First-principles data

Within our DFT code (r2SCAN), a solid solution of 20 mol% GaP in GaAs, Be-doped at a level of 10^19.05 cm⁻³, after growth at 850 °C with anion share 0.53 is found to have a base-10 logarithm of the hole concentration per cm³ of 19.05, a log10 of the solubility limit in cm⁻³ of 20.82 and a solute supersaturation Δμ of -0.760 eV.
The (1 1 2) face of LiInGeO4 in P4122, No. 91 was studied in HSE06, with the vacuum from r2SCAN+rVV10, where its ionisation potential at the HSE06 level equals 8.77 eV and its EA (HSE06) equals 4.69 eV.
Tb3Ni4Cd2 in R3m was studied in r2SCAN (remark: 4f moments left out), where its magnetization M equals 0.00 Bohr magnetons per atom.
AlN: AlN with 1 Ge, 1 O and 1 H added, and 1 Al and 2 N removed, structure b296d1 was studied in our DFT code (PBEsol), where its E − E_initial equals -1.50 eV.
Within r2SCAN+rVV10, the rubidium zirconium oxide Rb2ZrO3 in Cmcm, No. 63 is found to have a volume per atom of 19.2 Å³/atom.
Within r2SCAN, La4CO4 in R-3m, No. 166 is found to have a mass per unit volume of 6.55 g/cm³, an energy above the convex hull of competing phases of 48 meV atom⁻¹ and a cohesive energy per atom of 6.61 eV per atom.
Within r2SCAN+rVV10, the (2 1 0) face of lanthanum tin boride La3SnB in Pm-3m, No. 221 is found to have a surface formation energy of 1.06 J/m2.
The (3 3 1) face of intermetallic PtTl2 in Fm-3m, No. 225 was studied in r2SCAN+rVV10, where its E_vac − E_F equals 4.11 eV.
RbScO2 in R-3m was studied in BEEF-vdW, where its magnetization M equals 0.00 Bohr magnetons per atom.
the beryllium nickel fluoride BeNiF6 in P21/c, No. 14 was studied in r2SCAN+rVV10, where its ΔE_f equals -2.32 eV per atom.
Si: silicon with 2 As added and 3 Si removed, structure 9ec2f4 was studied in r2SCAN, where its E − E_initial equals -0.54 eV.
Within r2SCAN, the (0 0 1) face of lanthanum rhodium germanide LaRhGe in P4/nmm, No. 129 is found to have an E_vac − E_F of 2.22 eV.
Within r2SCAN, hydrogen in an interstitial position in tantalum beryllium boride Ta3BeB5 in Amm2, No. 38 is found to have a H–host binding energy for a single guest atom of -1.59 eV, a V(host + one H atom) − V(host) of 2.3 Å3 and a ΔM_tot of the cell on adding one H atom of 0.00 Bohr magnetons.
LaEu2O4Br in R-3m, No. 166 was studied in r2SCAN, where its mass per unit volume equals 6.67 g/cm³ and its cohesive energy per atom equals 5.74 eV per atom.
Within evGW0, O-form P2O5 is found to have a calculated band gap of 10.22 eV. When P2O5 (amorphous) is measured, the optical gap is 8.6 eV (UV absorption edge).
Within r2SCAN, the (0 0 1) face of intermetallic CaHf4Pd3 in P4/mmm, No. 123 is found to have an E_vac − E_F of 1.98 eV.
Within HSE06, ThSnF8 in Pmm2 is found to have a calculated band gap of 5.45 eV.
Within r2SCAN, the indium aluminum nitride InAl3N4 in Pm, No. 6 is found to have a volume per atom of 11.6 Å³/atom.
Within BEEF-vdW, TiNiGe in Pnma is found to have a magnetization M of 0.00 Bohr magnetons per atom.
Within r2SCAN, intermetallic LaAl2 in I41/amd, No. 141 is found to have a ΔE_f of -0.50 eV per atom. As measured, LaAl2 (Fd-3m) has a formation enthalpy of -36 kcal/mol, or -0.52 eV/atom (298 K).
Within an optimally tuned hybrid (PBE-based), Li2Si2O5 in Ccc2, No. 37 is found to have a calculated optimally tuned hybrid-functional separation between the lowest direct gap and the fundamental gap of 0.12 eV, an optimally tuned α_SR of 39.1 % and a spread Ω of the Wannier function used in the optimal tuning of 1.03 Å².
K2HfTeO6 in Fm-3m, No. 225 was studied in r2SCAN+rVV10, where its magnetization M equals 0.00 Bohr magnetons per atom.
GaP, doped with 10^17.2 cm⁻³ Be, grown at 800 °C with anion share 0.2 was studied in VASP (PBEsol with hybrid band edges), where its base-10 logarithm of the hole concentration per cm³ equals 17.17, its acceptor energy level equals 0.0392 eV, its base-10 logarithm of the compensating charge per cubic centimeter equals 12.04 and its solute supersaturation Δμ equals -0.784 eV.
Y2AsI2 in R-3m, No. 166 was studied in optB86b-vdW, where its ΔE_f equals -1.55 eV per atom.